{"formula": "GdO", "sg": "F-43m", "case": "La substituting for Gd, 1 in 16", "xc": "DFT (PBEsol)", "unit-cell edge length a [Å]": 5.331, "mean distance between the dopant and its 4 nearest neighbours [Å]": 2.392, "per-atom volume change ΔV/V_0 [%]": 0.979}